fcc Rh Σ3(111)[1$\bar{1}$0] symmetrical tilt grain boundary with O solute, Γ = 1/0.75 atoms/nm² by PBEsol (remark: only its sign in r2SCAN was checked against measurements) → Rice-Wang change in cleavage work per impurity atom (negative when embrittling), impurity at its minimum-energy site on either cleaved surface -3.53 eV
Co substituting for Al at the Σ5 (310)[001] symmetric tilt grain boundary in CsCl-type RuAl, one solute atom per 0.84 nm² by r2SCAN (remark: not checked against measurements; the host has moments that may be an artifact) → solute-induced change in the work of separation per solute atom in the Rice-Wang model, solute staying where cleavage leaves it (negative = embrittling) 0.38 eV, change in ideal work of separation per area, solute remaining where cleavage leaves it 0.07 J m-2, FS segregation energy of the solute from a substitutional site in bulk RuAl, solute remaining at the site exposed by cleavage (negative = bound) 0.14 eV
Ti at the coincidence boundary between Ru (0001) and trigonal α-quartz SiO$_2$ (0001) terminated by O, Γ = 1/0.82 atoms/nm², 13:4 interface supercell, twisted by 13.9°, SiO$_2$ lattice strained -0.9% and -0.9% by RPBE (remark: the same calculation in r2SCAN missed its lab check; an idealized interface, with no sites tried inside the SiO2; a lower, rearranged form isn't counted; the fracture surfaces are metastable; the bare oxygen-rich face may have a lower form) → Rice-Wang change in work of separation per solute atom, solute on the Ru fracture surface (negative if embrittling) 1.73 eV
interstitial C at the RuAl(110)/Ta-terminated WC-type TaN(0001) interface, Γ = 1/1.51 atoms/nm², 6:10 interface supercell, twisted by 24.7°, TaN lattice strained 1.6% and -0.5% by PBEsol (remark: the same calculation in r2SCAN missed its lab check; an idealized interface, with no sites tried inside the TaN; a lower, rearranged form isn't counted; the conductor would break within itself first) → Rice-Wang ΔW$_{sep}$ per solute, solute retained on the cleaved RuAl surface (< 0 embrittling) 0.29 eV
Ru-doped Σ13 (510)[001] symmetric tilt grain boundary in bcc Mo, Γ = 1/0.76 atoms/nm² by r2SCAN (remark: only its sign was checked against measurements) → solute-induced change in the work of separation per solute atom in the Rice-Wang model, solute staying where cleavage leaves it (negative = embrittling) -0.21 eV, change in ideal work of separation per area, solute remaining where cleavage leaves it -0.04 J m-2
S segregated to the coincidence interface between Rh(111) and TiN(001), Γ = 1/1.00 atoms/nm², 16:11 interface supercell, twisted by 4.3°, TiN lattice strained 2.4% and -0.8% by r2SCAN (remark: this method missed its lab check; an idealized interface, with no sites tried inside the TiN; the host has moments that may be an artifact) → Rice-Wang change in work of separation per solute atom, solute on the Rh fracture surface (negative if embrittling) -2.33 eV, change in work of separation per unit area (solute on the Rh fracture surface) -0.37 J m-2
P substituting for Co at the coincidence interface of Si-terminated CoSi2(111) with Ta-terminated WC-type TaN(0001), one solute atom per 0.86 nm², matched at 7:12 surface cells, rotated by 10.9°, TaN strained by -2.2% and -2.2% by PBEsol (remark: the same calculation in r2SCAN missed its lab check; an idealized interface, with no sites tried inside the TaN; the conductor would break within itself first) → Rice-Wang ΔW$_{sep}$ per solute, solute retained on the cleaved TaN surface (< 0 embrittling) -1.82 eV
O at the coherent interface of Rh(111) with Ru(0001), one solute atom per 0.75 nm², matched at 1:1 surface cells, rotated by 0°, Ru strained by -0.6% and -0.6% by r2SCAN (remark: this method missed its lab check; an idealized interface, with no sites tried inside the Ru; the host has moments that may be an artifact; the conductor would break within itself first) → Rice-Wang change in work of separation per solute atom, solute on the Ru fracture surface (negative if embrittling) -3.87 eV, change in work of separation per unit area (solute on the Ru fracture surface) -0.83 J m-2
Zn at the Σ17 (410)[001] symmetric tilt grain boundary in fcc Cu, one solute atom per 0.79 nm² by r2SCAN (remark: only its sign was checked against measurements) → Rice-Wang change in cleavage work per impurity atom (negative when embrittling), impurity at its minimum-energy site on either cleaved surface -0.14 eV, change in the Griffith work of interfacial separation due to the solute (most stable site on either fracture surface) -0.03 J m-2
W at the coincidence interface of Ru(0001) with Si-terminated 3C-SiC(111), one solute atom per 0.76 nm², matched at 4:3 surface cells, rotated by 30°, SiC strained by 1.4% and 1.4% by RPBE (remark: the same calculation in r2SCAN missed its lab check; an idealized interface, with no sites tried inside the SiC; includes a transfer of charge that parted faces wouldn't have) → Rice-Wang ΔW$_{sep}$ per solute, solute retained on the cleaved SiC surface (< 0 embrittling) 2.66 eV
S substituting for Si at the metastable form of the coincidence interface of C54 TiSi2(001) with N-terminated wurtzite AlN(000-1), one solute in every 0.79 nm², 4:9 surface cells coincident, 0.1° twist, AlN lattice strained by 2.5% and 1.9%, axes ordered from a (shortest) to c (longest) by r2SCAN (remark: this method missed its lab check; an idealized interface, with no sites tried inside the AlN; the clean interface may be only metastable; the conductor would break within itself first; includes a transfer of charge that parted faces wouldn't have) → Rice-Wang ΔW$_{sep}$ per solute, solute retained on the cleaved AlN surface (< 0 embrittling) 0.73 eV, ΔW$_{sep}$ (solute on the AlN fracture surface) 0.15 J m-2
Mn substituting for Cu at the metastable form of the Σ5 (310)[001] symmetric tilt grain boundary in θ-CuAl2, one solute atom per 0.91 nm² by PBEsol (remark: not checked against measurements) → Rice-Wang change in cleavage work per impurity atom (negative when embrittling), impurity at its minimum-energy site on either cleaved surface 0.59 eV